Formula & Space group & Case & Theory & Remark & Result \\
\hline
La₂AuSi & Amm2, #38 & - & DFT (PBEsol) & without LO-TO splitting & highest Γ-point phonon frequency 233 cm-1 \\
Y₄NS₃ & Cmmm, #65 & - & DFT-LDA & - & formation energy -2.20 eV/atom \\
LiPbSb & F4̄3m, #216 & - & DFT (PBEsol) & - & formation energy -0.16 eV/atom \\
CrB-type NbB & Cmcm & +4.5% shear strain between [001] and [010] & r2SCAN meta-GGA & without LO-TO splitting & highest Γ-point phonon frequency 643 cm-1 \\
TaNbAu₈ & Cmmm, #65 & - & r2SCAN meta-GGA & - & formation energy -0.08 eV/atom \\
CsNa₂YCl₆ & R3, #146 & - & r2SCAN meta-GGA & - & formation energy -2.36 eV/atom \\
AgNi₇ & P4/mmm, #123 & - & r2SCAN meta-GGA & - & magnetic moment 0.61 μB/atom \\
SrRhZnAl2 & I4mm & - & DFT (PBEsol) & - & DOS within ~0.2 eV of EF 0.530 states/eV per atom; Voigt–Reuss–Hill shear modulus 34.54 GPa; aggregate Young's modulus Y (VRH) 89.36 GPa; c11 111.5 GPa; c12 40.09 GPa; c13 57.83 GPa \\